Calculated properties

With r²SCAN, we obtain for Rh2Ti3Zn (P-3m1) a calculated energy gap of 0.00 eV.
Calculations on S5V3 (P1) with r²SCAN yield an electron effective mass at 16° from the normal to the bc plane of 2.2 m0, a conduction-band effective mass at 19° from the c axis of 4.9 m0 and an effective electron mass along a direction 11° from [010] of 7.0 m0.
Calculations on CrNbP (P-62m) with r²SCAN yield a volume per atom of 13.7 Å³/atom.
Calculations on CoMgPtZr (F-43m) with r2SCAN+SOC yield a MAE density of -2.59 MJ/m³ and an E_MCA of -1.1 meV per magnetic atom.
Calculations on Li3NiCr3S8 (R-3m) with r2SCAN shifted to the HSE06 gap yield a static index of refraction (electronic only) of 3.10, an electronic part of the relative permittivity (ε_el) of 9.61, a refractive index at 589 nm of 3.13, a Δn(λ → ∞) of 0.538, a Δn(589 nm) of 0.806 and a photon energy hν at the 1 per micron onset of direct absorption of 1.15 eV.
With r²SCAN, we obtain for LaNOSr (R3m) a density of states effective mass for electrons of 1.5 m0, a conduction band effective density of states N_c at 300 K of 4.6e+19 cm^-3, an energy distance from the lowest conduction band to the next of 2.49 eV, a m_h of 3.4 m0, a hole DOS effective mass of 12 m0 and an effective density of states in the valence band at 300 K of 1.1e+21 cm^-3.
With r2SCAN+rVV10 shifted to the HSE06 gap, we obtain for CsNaPo (P4/nmm) a static index of refraction (electronic only) of 2.18, an electronic part of the relative permittivity (ε_el) of 4.75, a refractive index at 589 nm of 2.43, a Δn(λ → ∞) of 0.010, a Δn(589 nm) of 0.016 and a photon energy hν at the 1 per micron onset of direct absorption of 2.24 eV.
Calculations on Ba6W2ON6 (R-3) with r²SCAN yield a nearest-neighbour bond length d(W–N) of 1.85 Å and a nearest-neighbour bond length d(Ba–O) of 2.70 Å.
Calculations on NiPd2Te6 (P-31m) with HSE yield a calculated energy gap of 0.00 eV.
With r²SCAN, we obtain for AuLa4Rh3 (Pmm2) a nearest-neighbour bond length d(La–Rh) of 2.76 Å and a nearest-neighbour bond length d(Rh–Au) of 2.94 Å.
With r²SCAN, we obtain for AlZr4 (I4/m) an enthalpy of formation of -0.17 eV/atom.
Calculations on Tl3AgMn2Cl9 (P-3m1) with r2SCAN+U+rVV10 yield a magnitude of m_s(Ag) with SOC of 0.19 Bohr magnetons, a magnitude of m_s(Mn) with SOC of 4.27 Bohr magnetons and a total spin magnetization with SOC of 9.00 μB per formula unit.
With r²SCAN, we obtain for Ba3CuIn (C2/m) a net magnetization of 0.012 T and a spin polarization at E_F of -49 %.
With r²SCAN, we obtain for CuLa2O12Se4 (P2_1/c) a shear elastic modulus of 22.1 GPa, an elastic modulus of 58.0 GPa, a ν of 0.31, a theoretical density of 4.71 g/cc, a bulk modulus of 46.0 GPa and a universal anisotropy of 2.0.
Calculations on FeMn3Mo2 (P6_3/mmc) with r²SCAN yield a calculated energy gap of 0.00 eV.
With r²SCAN, we obtain for Na2Ni2PaS4 (C2/m) a m_e*[010] of 0.81 m0, a m_e* at 14° from [101] of 6.0 m0 and a m_e* at 23° from [10−1] of 12 m0.
With r²SCAN, we obtain for Cd2Ga2Gd3MgPd (Amm2) a mean Gd Bader volume of 19.9 Å^3, a mean Mg Bader volume of 7.5 Å^3, a mean Pd Bader volume of 28.2 Å^3, a mean Cd Bader volume of 23.9 Å^3 and a mean Ga Bader volume of 29.4 Å^3.
With r²SCAN, we obtain for AgCr3Pd12 (P4/mmm) a net spin moment of 0.00 μB/atom.
Calculations on Ca2O6ReYb (P2_1/c) with r²SCAN yield a m(Yb) of -0.67 Bohr magnetons and a m(Re) of 0.80 Bohr magnetons.
With r2SCAN+rVV10, we obtain for CsLi3Ca4Br12 (Im-3) a density of states effective mass for electrons of 0.35 m0, a conduction band effective density of states N_c at 300 K of 5.2e+18 cm^-3, an energy distance from the lowest conduction band to the next of 0.34 eV, a m_h of 2.3 m0, a hole DOS effective mass of 5.2 m0 and an effective density of states in the valence band at 300 K of 3e+20 cm^-3.
With r²SCAN, we obtain for GeHf2Sb (P6_3/mmc) a nearest-neighbour bond length d(Hf–Ge) of 2.69 Å and a nearest-neighbour bond length d(Hf–Sb) of 2.92 Å.
With r2SCAN+rVV10, we obtain for Cl8H2RbRu (P-1) a separation of the two highest valence bands in the VBM spin channel of 0.00 eV.
With r²SCAN, we obtain for Al3Au4Cu (I4/mmm) a partial DOS of Cu 3d states at E_F per eV and Cu atom of 0.062, a partial DOS of Au 5d states at E_F per eV and Au atom of 0.060 and a partial DOS of Al 3p states at E_F per eV and Al atom of 0.23.
With r²SCAN, we obtain for GaMg2Pd4Sn (R-3m) a reflectivity (450 nm) of 20 %, a reflectivity (550 nm) of 53 %, a reflectivity (633 nm) of 77 % and a reflectivity (650 nm) of 81 %.
With r²SCAN, we obtain for As4In2Sr3 (C2/c) an E_g (r2SCAN, no SOC) of 1.07 eV.
With r2SCAN+rVV10 shifted to the HSE06 gap, we obtain for B2 rubidium iodide a photon energy hν at the 10 per micron onset of direct absorption of 5.59 eV, a linear absorption coefficient (direct transitions, 589 nm) of 0.00 per μm and a theoretical maximum power conversion efficiency of a 0.5 μm thick solar cell from direct absorption of 0.0 %.
With r²SCAN, we obtain for AgAl3 (Pmmn) a real part of the dielectric function at 633 nm of -37 and an imaginary part of the dielectric function at 633 nm of 36.
With HSE, we obtain for CeCr2VO6 (R3) a largest unsigned sphere-projected magnetic moment among chromium sites of 2.42 Bohr magnetons, a largest unsigned sphere-projected magnetic moment among vanadium sites of 1.58 Bohr magnetons and a largest unsigned sphere-projected magnetic moment among cerium sites of 0.93 Bohr magnetons.
Calculations on Cl6TlV2 (C2/m) with r2SCAN+U+rVV10 yield a g(E_F) of 0.37 per eV per atom.
With r²SCAN, we obtain for Ir5Mn (Amm2) a 3d-projected electron count per Mn site in the occupied bands of 5.6, a normalized first moment of the occupied Mn 3d projected density of states about E_F of -3.01 eV, a 5d-projected electron count per Ir site in the occupied bands of 7.9 and a normalized first moment of the occupied Ir 5d projected density of states about E_F of -3.95 eV.
With r²SCAN, we obtain for BNiRh (C2/m) an Im ε_inter at ħω = 3 eV of 13 and an Im ε_inter at ħω = 5 eV of 8.0.
With r²SCAN, we obtain for Ca2MgSi3Zn4 (P-4m2) an enthalpy of formation of -0.33 eV/atom.